Tl4TiO4 (space group I4_1/a, #88) | r2SCAN | net spin moment: 0.00 Bohr magnetons per atom
Ba2Hg2InSn (space group P-6m2) | r2SCAN | net spin moment: 0.13 Bohr magnetons per atom
Ba2NbO4 (space group I4/mmm) | PBEsol | net spin moment: 0.00 Bohr magnetons per atom
K2Th2P3F (space group R3m, #160) | r2SCAN | net spin moment: 0.00 Bohr magnetons per atom
KNO (space group P21/m) | r2SCAN | net spin moment: 0.00 Bohr magnetons per atom
La(HF2)3 (space group Pm-3, #200) | HSE06 | net spin moment: 0.00 Bohr magnetons per atom
K3Pd3H7 (space group Pmmm) | r2SCAN+rVV10 | net spin moment: 0.00 Bohr magnetons per atom
monoclinic Rb2KLuF6 | r2SCAN+rVV10 | net spin moment: 0.00 Bohr magnetons per atom